{"compound": "LaScZn2(110) slab", "space_group": "P4/mmm, No. 123", "system": "4.9 Å film", "method": "DFT-HSE06", "theoretical band-gap energy [eV]": 0.00}
{"compound": "MnGe4Se5", "space_group": "I4, No. 79", "method": "DFT (LDA)", "remark": "doubtful: the gap is so narrow that the bands may be crossed or inverted", "theoretical band-gap energy [eV]": 0.11}
{"compound": "Ta4Mo", "space_group": "I4/m, No. 87", "method": "OFR2", "theoretical band-gap energy [eV]": 0.00}
{"compound": "LiInSi2O6", "space_group": "C2/c, No. 15", "method": "r2SCAN+D4", "theoretical band-gap energy [eV]": 4.56}
{"compound": "half-Heusler ScNiBi", "method": "sX-LDA", "theoretical band-gap energy [eV]": 0.00}
{"compound": "Cs2AgCuO4(010) slab", "space_group": "Amm2, No. 38", "system": "10.4 Å film", "method": "DFT-PBEsol", "theoretical band-gap energy [eV]": 0.75}
{"compound": "Ti3Co8Al", "space_group": "Pmmm", "method": "SOGGA", "theoretical band-gap energy [eV]": 0.00}
{"compound": "V2MoRu3", "space_group": "P4/mmm", "system": "(110) surface, 8.2 Å film", "method": "DFT-HSE06", "theoretical band-gap energy [eV]": 0.00}
{"compound": "TiNbZn6", "space_group": "P4/mmm, No. 123", "method": "PBEsol+DMFT", "theoretical band-gap energy [eV]": 0.00}
{"compound": "Ti2Pd2GaBi(110) slab", "space_group": "I-42d, No. 122", "system": "4.3 Å film", "method": "DFT-HSE06", "theoretical band-gap energy [eV]": 0.16}
{"compound": "ScPd6Ga2(010) slab", "space_group": "C2/m, No. 12", "system": "6.7 Å film", "method": "DFT-HSE06", "theoretical band-gap energy [eV]": 0.00}
{"compound": "Ag2CdHg3Al2S8", "space_group": "C2", "method": "DFT (LDA)", "theoretical band-gap energy [eV]": 0.55}
{"compound": "Au2Ag6Sb(010) slab", "space_group": "Immm, No. 71", "system": "13.0 Å film", "method": "r2SCAN+rVV10", "theoretical band-gap energy [eV]": 0.00}
{"compound": "Pd4Al", "space_group": "P2_13, No. 198", "method": "DFT-HSE06", "theoretical band-gap energy [eV]": 0.00}
{"compound": "Mg2AuAg(110) slab", "space_group": "Fm-3m, No. 225", "system": "9.2 Å film", "method": "HSEsol", "theoretical band-gap energy [eV]": 0.00}
{"compound": "NaMgSb(100) slab", "space_group": "P4/nmm, No. 129", "system": "11.5 Å film", "method": "HSE06@PBE", "theoretical band-gap energy [eV]": 1.43}
{"compound": "Pd7In3(110) slab", "space_group": "C2/m, No. 12", "system": "7.8 Å film", "method": "DFT-PBEsol", "theoretical band-gap energy [eV]": 0.00}
{"compound": "LaCo2P2", "space_group": "P4/nmm, No. 129", "method": "SOGGA", "theoretical band-gap energy [eV]": 0.00, "experimental value": "LaCo2P2 (I4/mmm): band gap 0 eV (a metal, no gap)"}
{"compound": "Au2CuSn3(110) slab", "space_group": "Cmcm, No. 63", "system": "8.3 Å film", "method": "SG4", "theoretical band-gap energy [eV]": 0.00}
{"compound": "Cd2Hg4Se5S", "space_group": "P1", "method": "DFT-HSE06", "theoretical band-gap energy [eV]": 0.46}
{"compound": "Y3CTe", "space_group": "Cmcm", "system": "(110) surface, 14.6 Å film", "method": "HISS", "theoretical band-gap energy [eV]": 0.00}
{"compound": "Nb2Ti3C5", "space_group": "C2/m", "system": "(100) surface, 4.4 Å film", "method": "r2SCAN+SOC", "theoretical band-gap energy [eV]": 0.00}
{"compound": "Co2Pt(110) slab", "space_group": "I4/mmm, No. 139", "system": "9.3 Å film", "method": "DFT-HSE06", "theoretical band-gap energy [eV]": 0.00}
{"compound": "CaSn2Te3", "space_group": "P-3m1", "system": "(11-20) surface, 6.7 Å film", "method": "DFT (LDA)", "theoretical band-gap energy [eV]": 0.17}
{"compound": "Cs2InBr3Cl2", "space_group": "Cm, No. 8", "method": "DFT-HSE06", "remark": "doubtful: this method may have relaxed the cell to another structure than the given one", "theoretical band-gap energy [eV]": 4.28}
{"compound": "Au4CuGa(010) slab", "space_group": "Cmmm, No. 65", "system": "10.9 Å film", "method": "HISS+SOC", "theoretical band-gap energy [eV]": 0.00}
{"compound": "ordered In0.6Ga0.4Te(110) slab", "space_group": "I4/mmm, No. 139", "system": "9.1 Å film", "method": "DFT (LDA)", "theoretical band-gap energy [eV]": 0.00}
{"compound": "Sr2NbN3", "space_group": "C2/c, No. 15", "method": "TASK", "theoretical band-gap energy [eV]": 3.27}
{"compound": "In5AlAs6(10-10) slab", "space_group": "P31m, No. 157", "system": "6.4 Å film", "method": "DFT-HSE06", "theoretical band-gap energy [eV]": 1.60}
{"compound": "Ti3Al(100) slab", "space_group": "I4/mmm, No. 139", "system": "3.9 Å film", "method": "DFT-HSE06", "theoretical band-gap energy [eV]": 0.00, "experimental value": "bulk Ti3Al (P63/mmc): band gap 0 eV (metallic, no gap)"}
{"compound": "YBiO4", "space_group": "C2/c", "system": "(010) surface, 16.6 Å film", "method": "vdW-DF-C09", "theoretical band-gap energy [eV]": 0.92}
{"compound": "half-Heusler ZrIrAs", "space_group": "F-43m", "system": "(110) surface, 12.9 Å film", "method": "HSE12s", "theoretical band-gap energy [eV]": 0.30}